[PET-MAD-S 1.6 (machine-learned potential)] Ba2SrIn (P4/mmm): enthalpy of formation = -0.31 eV/atom
[MACE-MPA-0 (machine-learned potential)] Ta2NbW3 (Cmmm): enthalpy of formation = -0.09 eV/atom
[MACE-MPA-0+D3(BJ) (machine-learned potential)] SbAsO3 (P21/c), atomically thin sheet, 1L nanosheet: enthalpy of formation = -1.38 eV/atom
[DFT-PBEsol] ordered In0.5Ga0.5P (Cm): enthalpy of formation = -0.28 eV/atom
[DFT-PBEsol] Mg2Cd3Hg3Se2Te6 (P1) (remark: doubtful: it relaxed to a cell whose proportions differ from the given one's by over 8%): enthalpy of formation = -0.41 eV/atom
[DFT (r2SCAN)] Sr2Ca2SbBiO (I4mm): enthalpy of formation = -1.84 eV/atom
[optPBE-vdW] Cu8TiPt2 (Cm) (remark: doubtful: it includes the strain energy of another functional's geometry): enthalpy of formation = -0.13 eV/atom
[DFT (LDA)] Sc4Ag2CuAl (R-3m) (remark: doubtful: it includes the strain energy of another functional's geometry): enthalpy of formation = -0.35 eV/atom
[optB86b-vdW] LiMoOsAl (F-43m) (remark: doubtful: it includes the strain energy of another functional's geometry): enthalpy of formation = -0.29 eV/atom
[rev-vdW-DF2] In2Sb2S3Te3 (Pm), atomically thin sheet, 1L nanosheet: enthalpy of formation = -0.23 eV/atom
[DFT-PBEsol] LaAg5F8 (I-4m2): enthalpy of formation = -1.77 eV/atom
[r2SCAN+SOC] BaPbCu2Te4 (Imma) (remark: doubtful: it includes the strain energy of another functional's geometry): enthalpy of formation = -0.61 eV/atom
[r2SCAN+D3(BJ)] ordered Hf0.75Ti0.25Se2 (R-3m): enthalpy of formation = -1.48 eV/atom
[PET-OMAD-S+D3(BJ) (machine-learned potential)] Al3In3PAs5 (P1): enthalpy of formation = -0.25 eV/atom
[SevenNet-0 (machine-learned potential)] Zr12C6AsP2Se3 (P-62m): enthalpy of formation = -1.15 eV/atom
[hybrid DFT (HSE06)] Ba3CaTe3Se (Amm2): enthalpy of formation = -2.01 eV/atom
[DFT (LDA)] Co3Ni8 (C2/m) (remark: doubtful: it includes the strain energy of another functional's geometry): enthalpy of formation = 0.01 eV/atom
[PET-OMat-S (machine-learned potential)] VMo4 (C2/m): enthalpy of formation = -0.07 eV/atom
[DFT-PBEsol] La2PbGe2 (P4/mbm): enthalpy of formation = -0.80 eV/atom
[hybrid DFT (HSE06)] Ca2Y4Ag3 (Amm2) (remark: doubtful: it includes the strain energy of another functional's geometry): enthalpy of formation = -0.13 eV/atom
[DFT (r2SCAN)] Ca2LaAu2 (P4/mbm): enthalpy of formation = -0.70 eV/atom
[r2SCAN+D3(BJ)-ATM] MgCdZn2Se4 (Cm) (remark: doubtful: it includes the strain energy of another functional's geometry): enthalpy of formation = -0.95 eV/atom
[DFT-PBEsol] V2CoNiSi2 (R-3m): enthalpy of formation = -0.14 eV/atom
[optB88-vdW] TaW2S5Se (Cm): enthalpy of formation = -1.07 eV/atom
[DFT (r2SCAN)] TaMo2 (P4/mmm): enthalpy of formation = -0.16 eV/atom
[SevenNet-l3i5 (machine-learned potential)] PdHg (P213): enthalpy of formation = -0.11 eV/atom; vs observed: PdHg (P4/mmm): formation enthalpy -11.3 kcal/mol
[SevenNet-l3i5 (machine-learned potential)] BaZn2Al (R-3m): enthalpy of formation = -0.19 eV/atom
[DFT-PBEsol] CaLa4Te5 (I4/mmm): enthalpy of formation = -1.61 eV/atom
[hybrid DFT (HSE06)] LuZnSn2 (P4/nmm) (remark: doubtful: it includes the strain energy of another functional's geometry): enthalpy of formation = -0.41 eV/atom
[OFR2] MgY2 (Cmcm) (remark: doubtful: it includes the strain energy of another functional's geometry): enthalpy of formation = -0.08 eV/atom
[r2SCAN+D3(BJ)-ATM] ordered Sn0.5Ge0.4Si0.1 (Cm) (remark: doubtful: it includes the strain energy of another functional's geometry): enthalpy of formation = 0.05 eV/atom
[DFT-PBEsol] Pt8Cu (I4/mmm): enthalpy of formation = -0.05 eV/atom